Crystal; Space group; Method; Result
AgNi2AuO4; P-6m2; r2SCAN+U; electronic DOS at the Fermi energy 0.44 per eV per atom
strontium metasilicate; Pna21; r²SCAN; "11 component of the elastic stiffness tensor in Voigt notation 116 GPa; 12 component of the elastic stiffness tensor in Voigt notation 54.0 GPa; 13 component of the elastic stiffness tensor in Voigt notation 33.4 GPa; 22 component of the elastic stiffness tensor in Voigt notation 117 GPa; 23 component of the elastic stiffness tensor in Voigt notation 36.7 GPa; 33 component of the elastic stiffness tensor in Voigt notation 93.5 GPa"
ZnZr2; I4/mcm; r²SCAN; worst-axis ρ0λ 20.1 ×10⁻¹⁶ Ω m²
RhCrTi2; P4/mmm; r²SCAN; "G-modulus 77.4 GPa; modulus of elasticity 201 GPa; Poisson's ratio σ 0.30; mass density 7.22 g/cc; inverse volume compressibility 168 GPa; AU 0.24"